Calculated properties

At the WC level, La2Mn2O3Te2 (#139) (using the La2Mn2O3Se2 cell parameters) shows a density of states within about 0.2 eV of the Fermi level of 0.131 states/eV per atom and a largest spin moment on one atom of 3.787 μB. According to WC, CdRh2Al (#225) has a density of states within about 0.2 eV of the Fermi level of 0.342 states/eV per atom and a mean Fermi velocity of 6.431 10⁵ m/s. According to WC, NbWGeC3 (#156) has a density of states within about 0.2 eV of the Fermi level of 0.444 states/eV per atom. At the WC level, Pb4Bi2O (#139) (using the Ca4Bi2O cell parameters) shows a density of states within about 0.2 eV of the Fermi level of 0.254 states/eV per atom. According to PBEsol, W2IrPt (#65) has a density of states within about 0.2 eV of the Fermi level of 0.591 states/eV per atom, a shear modulus (Hill average) of 193.4 GPa, a Young's modulus (Hill average) of 489.0 GPa, a Drude plasma energy (mean over directions) of 6.126 eV, a resistivity times mean free path, ρλ (mean over directions) of 9.135 10⁻¹⁶ Ω m² and a Poisson's ratio (Hill average) of 0.265. At the PBEsol level, Ti4AuInN2 (#187) shows a density of states within about 0.2 eV of the Fermi level of 0.551 states/eV per atom, a shear modulus (Hill average) of 89.62 GPa, a Young's modulus (Hill average) of 228.7 GPa, an elastic constant C11 of 284.9 GPa, an elastic constant C12 of 97.50 GPa and an elastic constant C13 of 116.9 GPa. At the HSE06 level, ZrNi2Si2 (I4/mmm) (-2.25% biaxial strain in the (110) plane) shows a density of states within about 0.2 eV of the Fermi level of 0.350 states/eV per atom, an energy relative to the unstrained cell of 13.79 meV/atom and a mean in-plane stress, positive in tension of -7.484 GPa. According to HSE06, Rh2Ni2Mg3In (#69) ((100)-plane biaxial strain: +3%) has a density of states within about 0.2 eV of the Fermi level of 0.190 states/eV per atom, an energy relative to the unstrained cell of 16.47 meV/atom and a mean in-plane stress, positive in tension of 5.923 GPa. According to rev-vdW-DF2, ZrTiAg (#107) has a density of states within about 0.2 eV of the Fermi level of 0.757 states/eV per atom, a mean Fermi velocity of 3.125 10⁵ m/s, a shear modulus (Hill average) of 45.33 GPa, a Young's modulus (Hill average) of 119.9 GPa, an elastic constant C11 of 173.3 GPa and an elastic constant C12 of 60.02 GPa. At the LDA level, Ni2CuMg3 (#164) shows a density of states within about 0.2 eV of the Fermi level of 0.453 states/eV per atom. At the optB86b-vdW level, TiAgZnIn (#99) shows a density of states within about 0.2 eV of the Fermi level of 0.574 states/eV per atom and a mean Fermi velocity of 3.851 10⁵ m/s. At the r²SCAN level, RhPd2Sn (#123) shows a density of states within about 0.2 eV of the Fermi level of 0.942 states/eV per atom and a mean Fermi velocity of 3.072 10⁵ m/s. According to r²SCAN, InGa3P2Sb2 (#6) (-4.5% strain along the [100] axis, no transverse cell relaxation) has a density of states within about 0.2 eV of the Fermi level of 0.035 states/eV per atom, an energy relative to the unstrained cell of 23.11 meV/atom and a uniaxial stress, positive in tension of -6.706 GPa. At the PBEsol+SOC level, Fe6ZnGe (#123) (under biaxial strain of +1.6% in the (001) plane, other dimensions fixed) shows a density of states within about 0.2 eV of the Fermi level of 0.506 states/eV per atom, a largest spin moment on one atom of 2.475 μB and a largest orbital moment on one atom, in size of 0.065 μB. According to rVV10, PMCA Cu2ZnSnS4 ((001)-plane biaxial strain: -2.4%) has a density of states within about 0.2 eV of the Fermi level of 0.103 states/eV per atom, an energy relative to the unstrained cell of 6.083 meV/atom and a mean in-plane stress, positive in tension of -1.952 GPa. According to r2SCAN+rVV10, HfSnSe2Te2 (#156) has a density of states within about 0.2 eV of the Fermi level of 0.145 states/eV per atom. According to LDA, L12 Ni3Ge (under biaxial strain of -4.5% in the (111) plane, other dimensions fixed) (remark: doubtful: the average over energy may be far from the value at the Fermi level itself, and can even change the other way) has a density of states within about 0.2 eV of the Fermi level of 0.489 states/eV per atom. According to HSE06, LaPd3Au2 (#191) (using the SrPd3Au2 cell parameters) has a density of states within about 0.2 eV of the Fermi level of 0.242 states/eV per atom. At the HISS level, Hf3ZrCN3 (Pmm2) (remark: doubtful: the k-mesh, or the interpolation on it, may be too coarse) shows a density of states within about 0.2 eV of the Fermi level of 0.228 states/eV per atom. At the BEEF-vdW level, Mg2Pt (#140) (remark: doubtful) shows a density of states within about 0.2 eV of the Fermi level of 0.252 states/eV per atom. At the WC level, Hf4N2AsTe (#187) (using the Hf4C2AsTe cell parameters) shows a density of states within about 0.2 eV of the Fermi level of 0.413 states/eV per atom. According to WC, WRuIrCu (#47) has a density of states within about 0.2 eV of the Fermi level of 0.556 states/eV per atom and a mean Fermi velocity of 3.572 10⁵ m/s. According to PBEsol+SOC, TaTiN (#157) has a density of states within about 0.2 eV of the Fermi level of 0.427 states/eV per atom. At the HISS level, IrGe (#198) shows a density of states within about 0.2 eV of the Fermi level of 0.096 states/eV per atom, a shear modulus (Hill average) of 66.95 GPa, a Young's modulus (Hill average) of 184.7 GPa, an elastic constant C11 of 347.7 GPa, an elastic constant C12 of 209.2 GPa and an elastic constant C44 of 65.47 GPa.